Q: What does r2SCAN meta-GGA give for TaVC$_{2}$ (space group R$\bar{3}$m, no. 166)?
A: The D(E) averaged from about 0.4 eV below to about 0.4 eV above E$_{F}$ is 0.409 states/eV per atom.

Q: What does optB88-vdW give for Zr incorporated on the Ti sublattice in HfTi$_{2}$N$_{3}$ (space group P$\bar{3}$m1, no. 164) (1 out of 8)?
A: The D(E) averaged from about 0.4 eV below to about 0.4 eV above E$_{F}$ is 0.360 states/eV per atom.

Q: What does DFT (PBEsol) give for CuAlSnO4 (space group Imma) (remark: doubtful)?
A: The D(E) averaged from about 0.4 eV below to about 0.4 eV above E$_{F}$ is 0.240 states/eV per atom and the spin polarisation near the Fermi level is -32.19 %.

Task: estimate the AM05 result for TaTiCN (space group P4/mmm, no. 123).
Answer: D(E) averaged from about 0.4 eV below to about 0.4 eV above E$_{F}$ 0.354 states/eV per atom